c-elemental silicon, Pt at a substitutional site next to B at a substitutional site, net spin 0 μB at charge +1 and 1 μB at charge 0 by DD-r²SCAN -> transition level above valence band (+1/0) 0.27 eV, transition level below conduction band (+1/0) 0.88 eV
WO3 (P21/c), Cd on W's site by DD-RSH-CAM (remark: a charge may not be stable) -> transition level above valence band (+3/+2) 1.53 eV, transition level below conduction band (+3/+2) 2.33 eV, transition level above valence band (+2/+1) 1.88 eV, transition level below conduction band (+2/+1) 1.98 eV, transition level above valence band (+1/0) 2.05 eV, transition level below conduction band (+1/0) 1.81 eV
bixbyite indium sesquioxide, Mg substitutional on In, on the In site with 6 O neighbours at a mean 2.19 Å, net spin 2 μB at charge +1 and 1 μB at charge 0 by r2SCAN meta-GGA (remark: the same atoms are lower as another defect; one charge would lose its carrier to a band; the host itself traps this carrier about as well; this method missed its lab check) -> transition level above valence band (+1/0) -0.06 eV, transition level below conduction band (+1/0) 1.72 eV
HfSiO4 (I41/amd), La on Hf's site next to interstitial H, in its lowest form at each charge by HSEsol (remark: not checked against measurements) -> transition level above valence band (+1/0) 0.25 eV, pressure coefficient of the transition level's height above the valence band (+1/0) 3 meV/GPa, pressure coefficient of the transition level's depth below the conduction band (+1/0) 20 meV/GPa
H-free amorphous silicon oxycarbide (9% C) with one extra Ir atom, mean over cells' lowest sites by r2SCAN meta-GGA (remark: not checked against measurements; the glass is a bond-switching model) -> transition level above valence band (+3/+2) 0.08 eV, transition level above valence band (+2/+1) 0.56 eV, transition level above valence band (+1/0) 2.55 eV, transition level above valence band (0/-1) 2.83 eV
stibnite antimony(III) sulfide (Pnma, No. 62), Ta substitutional on Sb, on the 4c site with 5 S neighbours at a mean 2.70 Å by DD-RSH-CAM (remark: a lower state may be missing; spin-orbit coupling matters here, and is left out; less sure for a partly filled d or f shell) -> transition level above valence band (+2/+1) 1.31 eV, transition level below conduction band (+2/+1) 0.50 eV, transition level above valence band (+1/-1) 1.46 eV, transition level below conduction band (+1/-1) 0.35 eV
rock-salt lead monoselenide (Fm-3m, No. 225), P substitutional on Se by r²SCAN+rVV10 with HSE06 band edges + a hydrogenic model with r²SCAN's band mass (remark: spin-orbit coupling matters here, and is left out; this method missed its lab check) -> transition level above valence band (0/-1) 0.00 eV, transition level below conduction band (0/-1) 0.72 eV
diamond-cubic germanium, vacancy next to In at a substitutional site, net spin 0 μB at charge -1 and 1 μB at charge -2 by HISS (remark: it has rearranged away from the named sites; the spin is unsure; this method missed its lab check) -> transition level above valence band (-1/-2) 0.47 eV, transition level below conduction band (-1/-2) 0.59 eV
argutite (germanium oxide), Ga substitutional on Ge next to a Ga substitutional on Ge, in its lowest form at each charge by HSEsol (remark: the pair may not be bound; not checked against measurements) -> transition level above valence band (-1/-2) 0.72 eV, pressure coefficient of the transition level's height above the valence band (-1/-2) 3 meV/GPa, pressure coefficient of the transition level's depth below the conduction band (-1/-2) 49 meV/GPa
monoclinic hafnium dioxide, H in an interstitial position next to a W substitutional on Hf, net spin 2 μB at charge -1 and 1 μB at charge -2, in a metastable form at charge -2 by HISS (remark: this method missed its lab check) -> transition level above valence band (-1/-2) 6.41 eV, transition level below conduction band (-1/-2) 0.17 eV
YAG (Y3Al5O12) (Ia-3d), Nb on Al's site, on the 16a site with 6 O neighbours at a mean 1.92 Å by DD-RSH-CAM (remark: less sure for a partly filled d or f shell; the carriers may be the host's own; a charge may not be stable; the host's gap may be too wide) -> transition level above valence band (-1/-2) 7.60 eV, transition level below conduction band (-1/-2) 0.48 eV
zinc-blende GaP (F-43m), Ir on Ga's site, net spin 0 μB at charge 0 and 1 μB at charge -1, in a metastable form at charge -1 by r2SCAN meta-GGA (remark: the spin is unsure; this method missed its lab check) -> transition level above valence band (0/-1) 1.03 eV, transition level below conduction band (0/-1) 0.82 eV
4H-carborundum, O substitutional on C next to an Al substitutional on Si, in its lowest form at each charge by DD-r²SCAN (remark: not checked against measurements) -> transition level above valence band (+1/0) 2.67 eV, pressure coefficient of the transition level's height above the valence band (+1/0) 22 meV/GPa, pressure coefficient of the transition level's depth below the conduction band (+1/0) -19 meV/GPa
AlGa<sub>7</sub>As<sub>8</sub> (F-43m, No. 216), Re substitutional on Al, an ordered alloy by G0W0 from r²SCAN + r²SCAN relaxation energies (remark: spin-orbit coupling matters here, and is left out; less sure for a partly filled d or f shell; not converged with the cell's size; not checked against measurements) -> transition level above valence band (+1/0) 0.39 eV
excess Ge atom dissolved in OSG (SiCOH) with 1 methyl : 3 Si, mean over cells' lowest sites by DD-PBE0 on r²SCAN geometries (remark: not checked against measurements; the glass is a bond-switching model) -> transition level above valence band (+2/+1) 4.22 eV, transition level above valence band (+1/0) 4.41 eV
ferroelectric LiNbO3 (R3c), Ba on Li's site by HSE06 hybrid DFT (remark: the host's gap is unsure; this method missed its lab check) -> transition level above valence band (+1/0) 4.54 eV, transition level below conduction band (+1/0) 0.59 eV
C-type yttrium(III) oxide, Hf substitutional on Y next to a Ca substitutional on Y, in its lowest form at each charge by DD-r²SCAN (remark: not checked against measurements) -> transition level above valence band (0/-1) 6.17 eV, pressure coefficient of the transition level's height above the valence band (0/-1) 20 meV/GPa, pressure coefficient of the transition level's depth below the conduction band (0/-1) 9 meV/GPa
bismuth interstitial in amorphous La<sub>2</sub>O<sub>3</sub>, mean over cells' lowest sites by r²SCAN+rVV10 on r²SCAN geometries (remark: not checked against measurements; a learned potential made the glass; charge or spin leaves the guest in some cells; a charge between them is left out, as it didn't stay on the guest) -> transition level above valence band (+5/+3) 0.27 eV
zinc-blende cadmium(II) telluride, Si in an interstitial position by G0W0 from r²SCAN + r²SCAN+rVV10 relaxation energies (remark: a lower state may be missing; spin-orbit coupling matters here, and is left out; not converged with the cell's size; not checked against measurements) -> transition level above valence band (+2/0) 1.21 eV
tetragonal BaTiO3 (P4mm), Cd on Ba's site by HSE06 hybrid DFT (remark: the perfect host is probably unstable at 0 K; the carriers may be the host's own; a charge may not be stable; the host's gap is unsure) -> transition level above valence band (+2/0) 0.66 eV, transition level below conduction band (+2/0) 2.69 eV
HfZrO4 (Pc), Al on Hf's site next to W on Hf's site, an ordered alloy, in its lowest form at each charge by DD-r²SCAN (remark: not checked against measurements) -> transition level above valence band (0/-1) 4.14 eV, pressure coefficient of the transition level's height above the valence band (0/-1) 13 meV/GPa, pressure coefficient of the transition level's depth below the conduction band (0/-1) 0 meV/GPa
Mg3CdTe4 (P-43m), Zn on Cd's site, an ordered alloy by DD-RSH-CAM (remark: spin-orbit coupling matters here, and is left out; a charge may not be stable) -> transition level above valence band (+2/0) 0.05 eV, transition level below conduction band (+2/0) 3.30 eV
CaF2 (Fm-3m), Y on Ca's site, net spin 1 μB at charge 0 and 0 μB at charge -1, in a metastable form at charge 0 by HSE06 hybrid DFT (remark: one charge is never the lowest (negative U)) -> transition level above valence band (0/-1) 8.42 eV, transition level below conduction band (0/-1) 1.03 eV
C-type lanthanum(III) oxide, Ru in an interstitial position by r²SCAN with HSE06 band edges (remark: a lower state may be missing; less sure for a partly filled d or f shell; r2SCAN misplaces the host's 4f levels; an unsure finite-size correction; the host's gap may be too narrow) -> transition level above valence band (+5/+4) 0.89 eV, transition level below conduction band (+5/+4) 4.03 eV, transition level above valence band (+4/+3) 1.16 eV, transition level below conduction band (+4/+3) 3.76 eV
free-standing single layer of 1T-HfS<sub>2</sub> with one adsorbed cobalt atom by dielectric-dependent range-separated hybrid r²SCAN (remark: a shallow level, mostly set by the cell's size; depends on the cell's size; such values missed their lab check) -> transition level above valence band (+1/0) 2.34 eV, transition level below conduction band (+1/0) 0.71 eV, transition level relative to the vacuum level (+1/0) -5.15 eV
Al<sub>7</sub>ScN<sub>8</sub> (Cm, No. 8), Cl in an interstitial position, an ordered alloy by G0W0 from r²SCAN + r²SCAN relaxation energies (remark: a lower state may be missing; not converged with the cell's size; the host's gap may be too narrow; not checked against measurements) -> transition level above valence band (+1/-1) 3.40 eV
indium gallium zinc oxide (P2/m, No. 10), Sn substitutional on Ga next to a N substitutional on O, with its cations ordered, on the O site with 2 Ga + 2 Zn neighbours at a mean 2.03 Å, net spin 1 μB at charge +3 and 0 μB at charge +2 by DD-r²SCAN (remark: one charge is never the lowest (negative U); the pair isn't bound at some charges) -> transition level above valence band (+3/+2) 1.19 eV, transition level below conduction band (+3/+2) 2.90 eV
rutile tin(IV) oxide, Sn-site vacancy, net spin 2 μB at charge -2 and 1 μB at charge -3 by HISS (remark: one charge is never the lowest (negative U); this method missed its lab check) -> transition level above valence band (-2/-3) 2.91 eV, transition level below conduction band (-2/-3) 1.14 eV
LiNbO3-type lithium metatantalate, vanadium substitutional on Ta by G0W0 from r²SCAN + r²SCAN relaxation energies (remark: less sure for a partly filled d or f shell; the carriers may be the host's own; a charge may not be stable; the host's gap is unsure; not converged with the cell's size; not checked against measurements) -> transition level above valence band (+4/+3) 0.78 eV, transition level above valence band (+3/+2) 0.85 eV
alpha-quartz silicon(IV) oxide, Zr substitutional on Si next to a Zr substitutional on Si, net spin 0 μB at charge 0 and 1 μB at charge -1, in a metastable form at charge 0 by HISS (remark: the same atoms are lower as another defect; the pair isn't bound at some charges; this method missed its lab check) -> transition level above valence band (0/-1) 7.66 eV, transition level below conduction band (0/-1) 1.31 eV
2H-aluminium nitride, Cl substitutional on N, net spin 1 μB at charge +1 and 0 μB at charge 0, in a metastable form at charge 0 by DD-r²SCAN -> transition level above valence band (+1/0) 5.86 eV, transition level below conduction band (+1/0) 0.78 eV
MgO (Fm-3m), Ga on Mg's site next to N on O's site, in its lowest form at each charge by r2SCAN meta-GGA (remark: not checked against measurements) -> transition level above valence band (+1/0) 0.90 eV, pressure coefficient of the transition level's height above the valence band (+1/0) -3 meV/GPa, pressure coefficient of the transition level's depth below the conduction band (+1/0) 64 meV/GPa